Formula, Theory, Remark, Harmonic free energy of adsorption at 10 Pa (200 °C) [eV], Harmonic free energy of adsorption at 10 Pa (300 °C) [eV], Harmonic free energy of adsorption at 10 Pa (400 °C) [eV]
NiCp(NO) adsorbed on Al-terminated NiAl(100), optB88-vdW//rev-vdW-DF2, "the same calculation in rev-vdW-DF2 missed its lab check on binding energies; an adsorbate's ring lies on the surface, and has nearly left its metal", -2.73, -2.44, -2.15